## TlLiHgTe2 (I-4m2)
AM05 results
hole mass (harmonic mean over directions): 0.304 m_e
shear modulus (Hill average): 8.74 GPa
Young's modulus (Hill average): 23.82 GPa
elastic constant C11: 52.14 GPa
elastic constant C12: 12.57 GPa

## BaPb$_{2}$Te$_{2}$Se (No. 71)
GLLB-SC results
remark: doubtful
hole mass (harmonic mean over directions): 0.269 m_e

## InSnCrCl$_{6}$ (No. 143)
r²SCAN+rVV10 results
hole mass (harmonic mean over directions): 1.983 m_e
largest spin moment on one atom: 2.771 μB

## Hf2PtNiSi2 (R3m)
DFT-LDA results
hole mass (harmonic mean over directions): 0.725 m_e

## Mg$_{4}$HgPbSe$_{4}$Te$_{2}$ (No. 8), under biaxial strain of +3% in the (010) plane
DFT (r2SCAN) results
hole mass (harmonic mean over directions): 0.832 m_e
energy relative to the unstrained cell: 8.051 meV/atom
mean in-plane stress, positive in tension: 1.463 GPa

## CsAsS$_{3}$ (No. 71)
mBEEF results
remark: doubtful
hole mass (harmonic mean over directions): 1.645 m_e

## C10H12O8 (P-1), at 4.5 GPa
BLYP+D3 results
hole mass (harmonic mean over directions): 3.625 m_e

## KAg$_{2}$PCl$_{6}$ (No. 146)
hybrid DFT (HSE06) results
remark: doubtful
hole mass (harmonic mean over directions): 2.085 m_e

## ilmenite-type ZnSiO$_{3}$ (No. 148), under biaxial strain of +2% in the (10$\bar{1}$0) plane
DFT (r2SCAN) results
remark: doubtful
hole mass (harmonic mean over directions): 1.684 m_e

## MnGeO$_{2}$ (No. 36), under biaxial strain of +2% in the (010) plane, other dimensions fixed
r²SCAN+rVV10 results
remark: doubtful
hole mass (harmonic mean over directions): 1.629 m_e

## BaPbSn2O6 (Pmm2), -4.5% biaxial strain in the (010) plane, other dimensions held
TPSS results
remark: doubtful
hole mass (harmonic mean over directions): 0.897 m_e

## SrZrWO$_{6}$ (No. 149)
DFT (PBEsol) results
remark: doubtful
hole mass (harmonic mean over directions): 3.057 m_e

## C$_{4}$H$_{5}$N$_{3}$O$_{2}$ (No. 1), at a pressure of 4 GPa
PBEsol+D3(BJ) results
hole mass (harmonic mean over directions): 1.433 m_e

## YLu$_{2}$TaO$_{7}$ (No. 63), under biaxial strain of +1.5% in the (001) plane
DFT (PBEsol) results
hole mass (harmonic mean over directions): 1.587 m_e
energy relative to the unstrained cell: 5.109 meV/atom
mean in-plane stress, positive in tension: 4.511 GPa

## Pb$_{2}$Se$_{3}$ (No. 15), at the lattice parameters of Pb$_{2}$Te$_{3}$
DFT (PBEsol) results
remark: doubtful
hole mass (harmonic mean over directions): 0.420 m_e

## Pb$_{3}$Y$_{2}$MoO$_{9}$ (No. 164)
DFT (PBEsol) results
remark: doubtful
hole mass (harmonic mean over directions): 1.810 m_e

## Sr$_{2}$SOCl$_{2}$ (No. 5)
DFT-LDA results
remark: doubtful
hole mass (harmonic mean over directions): 1.764 m_e

## GdOH (No. 166), under biaxial strain of -1.5% in the (0001) plane
DFT (r2SCAN) results
hole mass (harmonic mean over directions): 0.865 m_e
largest spin moment on one atom: 6.750 μB
energy relative to the unstrained cell: 5.236 meV/atom
mean in-plane stress, positive in tension: -4.026 GPa

## ordered Sn$_{1.5}$Si$_{1.5}$N$_{4}$ (No. 5)
TASK results
remark: doubtful
hole mass (harmonic mean over directions): 1.565 m_e

## ordered K$_{0.5}$Li$_{0.5}$NbS$_{3}$ (No. 146), under biaxial strain of +3% in the (10$\bar{1}$0) plane
DFT (PBEsol) results
hole mass (harmonic mean over directions): 0.668 m_e
energy relative to the unstrained cell: 6.284 meV/atom
mean in-plane stress, positive in tension: 1.348 GPa

## ordered Al$_{0.6}$Ga$_{0.4}$N (No. 119)
DFT (r2SCAN) results
hole mass (harmonic mean over directions): 0.667 m_e
shear modulus (Hill average): 122.8 GPa
Young's modulus (Hill average): 307.4 GPa
elastic constant C11: 411.4 GPa
elastic constant C12: 49.45 GPa

## Cs$_{2}$SrF$_{4}$ (No. 139)
r²SCAN+SOC results
remark: doubtful
hole mass (harmonic mean over directions): 4.461 m_e

## PbReF$_{6}$ (No. 166)
TM results
remark: doubtful
hole mass (harmonic mean over directions): 2.999 m_e

## Ca$_{2}$SnSe$_{4}$ (No. 65)
DFT (r2SCAN) results
hole mass (harmonic mean over directions): 0.428 m_e
median energy of the optical transitions: 5.418 eV

## BeMg$_{4}$Se$_{5}$ (No. 82)
DFT (r2SCAN) results
hole mass (harmonic mean over directions): 0.526 m_e

## cubic NaTaO$_{3}$
hybrid DFT (HSE06) results
remark: doubtful
hole mass (harmonic mean over directions): 1.518 m_e

## Ag$_{3}$TlZrS$_{4}$ (No. 215), under biaxial strain of +1% in the (001) plane
rMGGAC results
hole mass (harmonic mean over directions): 0.911 m_e

## cubic perovskite BaZrO$_{3}$, under biaxial strain of -2% in the (110) plane
DFT-LDA results
hole mass (harmonic mean over directions): 1.240 m_e

## SOCl2 (P21/c), at 1 GPa
r²SCAN+D3(BJ) results
remark: doubtful
hole mass (harmonic mean over directions): 3.679 m_e

## K$_{3}$AsS$_{4}$ (No. 217), at the lattice parameters of Rb$_{3}$AsS$_{4}$
DFT-LDA results
hole mass (harmonic mean over directions): 1.451 m_e

## Pb$_{2}$ZrO$_{2}$Se$_{2}$ (No. 139)
optB88-vdW results
hole mass (harmonic mean over directions): 0.268 m_e

## ScSbTe$_{3}$ (No. 36)
rev-vdW-DF2 results
hole mass (harmonic mean over directions): 0.268 m_e